First-principles data

BN (space group F4̄3m), Cᵢ, q = -1, spin S = 1/2 by GGA-PBEsol (remark: from a small supercell, whose images affect the defect strongly) → on-site force constant of C along the softest direction 12.9 eV/Å², middle eigenvalue of the on-site force-constant matrix of C 60.5 eV/Å², on-site force constant of C along the stiffest direction 77.1 eV/Å²